Computed values

Crystal	Case	Method	Remark	Result
InGaZnO<sub>4</sub> (amorphous)	O atom (neighbours Ga at 1.87 Å (which has 4 O), Zn at 1.93 Å (4 O), In at 2.08 Å (5 O); 2.76 Å from the defect) at an O vacancy (charge +2; the missing O was bonded to 2 In and 1 Zn; nearest metals Zn at 2.0 Å, In at 2.1 Å, In at 2.3 Å, Zn at 2.7 Å and Zn at 3.1 Å)	HSE06 on r²SCAN geometries	such values missed their lab check; a learned potential made the glass	quadrupole coupling C_Q of ¹⁷O 6.64 MHz; field-gradient asymmetry η 0.51
amorphous multicomponent oxide with In, Ga and Zn cations in a mole ratio of 2:2:1	O atom (bonded to 2 In, 1 Ga and 1 Zn at 1.94 to 2.24 Å) (the 3rd highest in coupling of 3 such), defect-free, quenched sample 1	DFT-r2SCAN	such values missed their lab check; a learned potential made the glass	quadrupole coupling C_Q of ¹⁷O -1.09 MHz; field-gradient asymmetry η 0.63
amorphous multicomponent oxide with In, Ga and Zn cations in a mole ratio of 1:3:2	O atom (bonded to 3 Ga at 1.86 to 1.89 Å), defect-free, quenched sample 5	r²SCAN with semicore states	such values missed their lab check; a learned potential made the glass	quadrupole coupling C_Q of ¹⁷O 6.20 MHz
amorphous multicomponent oxide with In, Ga and Zn cations in a mole ratio of 3:1:1	O atom (bonded to 2 In, 1 Ga and 1 Zn at 1.88 to 2.28 Å) (the lower in coupling of 2 such), defect-free, quenched sample 2	DFT-r2SCAN	such values missed their lab check; a learned potential made the glass	quadrupole coupling C_Q of ¹⁷O -2.87 MHz; field-gradient asymmetry η 0.72
amorphous ternary oxide containing indium and gallium in a mole ratio of 1 to 5	O atom (bonded to 3 Ga at 1.80 to 1.98 Å), defect-free, quenched sample 2	LAK on r²SCAN geometries	such values missed their lab check; a learned potential made the glass	quadrupole coupling C_Q of ¹⁷O 4.41 MHz
amorphous ternary oxide containing gallium and zinc in a mole ratio of 2 to 1	O atom (bonded to 2 Ga and 2 Zn; 2.68 Å from the defect) at interstitial H (charge -1; as a hydroxyl; nearest metals Zn at 2.4 Å, Zn at 2.5 Å, Zn at 2.6 Å, Zn at 2.8 Å and Ga at 2.8 Å)	LAK on r²SCAN geometries	such values missed their lab check; a learned potential made the glass; metals trap two of the electrons, and in HSE06 such forms are almost never as stable as charge +1; includes a lasting rearrangement of the glass	quadrupole coupling C_Q of ¹⁷O -3.55 MHz
amorphous ternary oxide containing indium and gallium in a mole ratio of 3 to 1	O atom (bonded to 2 In and 1 Ga; to 3 In without the defect; 3.22 Å from the defect) at an O vacancy holding one H (charge -1; as H on metal; the missing O was bonded to 3 In and 1 Ga; nearest metals In at 2.0 Å, Ga at 2.1 Å, In at 2.5 Å, In at 3.3 Å and In at 3.6 Å)	DFT-r2SCAN	such values missed their lab check; a learned potential made the glass; it may ionize in a larger cell; metals trap two of the electrons, and in HSE06 such forms are almost never as stable as charge +1; includes a lasting rearrangement of the glass	quadrupole coupling C_Q of ¹⁷O 4.48 MHz; field-gradient asymmetry η 0.25
amorphous multicomponent oxide with In, Ga and Zn cations in a mole ratio of 2:1:1	O atom (bonded to 2 In, 1 Ga and 1 Zn; 3.42 Å from the defect) at an O vacancy holding one H (charge -1; as H on metal; the missing O was bonded to 2 In and 2 Zn; nearest metals Zn at 1.5 Å, In at 2.1 Å, In at 2.2 Å, Zn at 2.4 Å and In at 3.4 Å)	DFT-r2SCAN	such values missed their lab check; a learned potential made the glass; it may ionize in a larger cell; metals trap two of the electrons, and in HSE06 such forms are almost never as stable as charge +1	quadrupole coupling C_Q of ¹⁷O -3.78 MHz; field-gradient asymmetry η 0.38
amorphous ternary oxide containing indium and zinc in a mole ratio of 5 to 1	O atom (bonded to 3 In; 3.15 Å from the defect) at an O vacancy (charge 0; the missing O was bonded to 4 In; nearest metals In at 2.1 Å, In at 2.2 Å, In at 2.6 Å, In at 2.7 Å and Zn at 3.3 Å)	DFT-r2SCAN	such values missed their lab check; a learned potential made the glass; the structure isn't a minimum in HSE06	quadrupole coupling C_Q of ¹⁷O 6.24 MHz; field-gradient asymmetry η 0.57
Ga<sub>2</sub>O<sub>3</sub> (amorphous)	O atom (bonded to 3 Ga at 1.82 to 2.00 Å), defect-free, quenched sample 4	HSE06 on r²SCAN geometries	such values missed their lab check; a learned potential made the glass	quadrupole coupling C_Q of ¹⁷O 3.92 MHz
amorphous multicomponent oxide with In, Ga and Zn cations in a mole ratio of 1:1:2	O atom (bonded to 4 Zn; 3.09 Å from the defect) at an O vacancy holding one H (charge +1; as H on metal; the missing O was bonded to 2 In and 2 Zn; nearest metals In at 1.9 Å, Zn at 2.5 Å, In at 2.6 Å, Zn at 3.0 Å and Zn at 3.4 Å)	LAK on r²SCAN geometries	such values missed their lab check; a learned potential made the glass; the sign means little, as η is near 1	quadrupole coupling C_Q of ¹⁷O -2.34 MHz
amorphous multicomponent oxide with In, Ga and Zn cations in a mole ratio of 4:2:3	O atom (bonded to 2 In and 1 Zn at 1.90 to 2.19 Å), defect-free, quenched sample 3	HSE06 on r²SCAN geometries	such values missed their lab check; a learned potential made the glass	quadrupole coupling C_Q of ¹⁷O 4.18 MHz
amorphous multicomponent oxide with In, Ga and Zn cations in a mole ratio of 1:1:4	O atom (bonded to 1 In, 1 Ga and 2 Zn; 3.47 Å from the defect) at interstitial H (charge -1; as a hydroxyl; nearest metals Zn at 2.2 Å, Zn at 2.7 Å, In at 2.7 Å, Zn at 2.7 Å and Zn at 2.8 Å)	DFT-r2SCAN	such values missed their lab check; a learned potential made the glass; it may ionize in a larger cell; metals trap two of the electrons, and in HSE06 such forms are almost never as stable as charge +1	quadrupole coupling C_Q of ¹⁷O 2.29 MHz; field-gradient asymmetry η 0.47
amorphous ternary oxide containing indium and zinc in a mole ratio of 1 to 1	O atom (bonded to 3 In and 1 Zn; 3.91 Å from the defect) at interstitial H (charge +1; as a hydroxyl; nearest metals Zn at 2.4 Å, In at 2.5 Å, Zn at 2.6 Å, In at 2.7 Å and Zn at 2.7 Å)	HSE06 on r²SCAN geometries	such values missed their lab check; a learned potential made the glass; includes a lasting rearrangement of the glass	quadrupole coupling C_Q of ¹⁷O -2.13 MHz
In<sub>2</sub>O<sub>3</sub> (amorphous)	O atom (neighbours In at 2.03 Å (which has 4 O), In at 2.09 Å (5 O), In at 2.17 Å (5 O); 3.52 Å from the defect) at interstitial H (charge -1; as H on metal; nearest metals In at 1.8 Å, In at 2.0 Å, In at 3.1 Å, In at 3.4 Å and In at 3.4 Å)	DFT-r2SCAN	such values missed their lab check; a learned potential made the glass; usually not the lowest form at this charge; includes a lasting rearrangement of the glass	quadrupole coupling C_Q of ¹⁷O 4.80 MHz; field-gradient asymmetry η 0.21